First-principles data

| formula | space group | system | theory | remark | result |
|---|---|---|---|---|---|
| FeGa | R-3m | Cd substituting for Ga (site 1 of 3), 1 in 13 | PBEsol+DMFT | - | largest lasting magnetic moment of any d shell in the paramagnetic regime 1.918 μB; largest instantaneous d-electron local moment 2.373 μB |
| TaFePt2 | P4/mmm | point defect Zn_Fe, 1 out of 8 | PBEsol+DMFT | - | largest lasting magnetic moment of any d shell in the paramagnetic regime 0.734 μB; largest instantaneous d-electron local moment 1.919 μB |
| VPd6Au2 | C2/m | - | PBEsol+DMFT | - | largest lasting magnetic moment of any d shell in the paramagnetic regime 1.398 μB; largest instantaneous d-electron local moment 2.281 μB; quasi-particle mass in units of the bare band mass 1.776 |
| Fe5Al8 | I-43m | - | PBEsol+DMFT | - | largest lasting magnetic moment of any d shell in the paramagnetic regime 1.298 μB; largest instantaneous d-electron local moment 2.050 μB |
| Nb4W3C3N4 | P3m1 | - | PBEsol+DMFT | - | largest lasting magnetic moment of any d shell in the paramagnetic regime 0.069 μB; largest instantaneous d-electron local moment 1.656 μB |
| FeIr2 | P-3m1 | (11-20) surface, 6.7 Å thick film | PBEsol+DMFT | - | largest lasting magnetic moment of any d shell in the paramagnetic regime 2.630 μB; largest instantaneous d-electron local moment 2.852 μB |
| Ba2NiSbO6 | I4/mmm | point defect Rb_Ba, 1 out of 6 | PBEsol+DMFT | - | largest lasting magnetic moment of any d shell in the paramagnetic regime 0.448 μB; largest instantaneous d-electron local moment 1.328 μB |
| CoNiCu2 | R3m | (11-20) surface, 3.7 Å thick film | PBEsol+DMFT | - | largest lasting magnetic moment of any d shell in the paramagnetic regime 1.514 μB; largest instantaneous d-electron local moment 1.830 μB; quasi-particle mass in units of the bare band mass 3.927 |
| NbMnIrAl | F-43m | (110) surface, 4.3 Å thick film | PBEsol+DMFT | - | largest lasting magnetic moment of any d shell in the paramagnetic regime 2.564 μB; largest instantaneous d-electron local moment 3.019 μB |
| Ti3AuN | Cmcm | - | PBEsol+DMFT | - | largest lasting magnetic moment of any d shell in the paramagnetic regime 0.147 μB; largest instantaneous d-electron local moment 1.606 μB |
| ScVAu4 | P4/mmm | (101) surface, 12.8 Å thick film | PBEsol+DMFT | - | largest lasting magnetic moment of any d shell in the paramagnetic regime 3.160 μB; largest instantaneous d-electron local moment 3.369 μB |
| Mn3ZnF8 | C222 | neutral point defect V_F (site 1 of 3), 36-atom supercell | PBEsol+DMFT | not the ground state | largest lasting magnetic moment of any d shell in the paramagnetic regime 4.926 μB; largest instantaneous d-electron local moment 4.934 μB |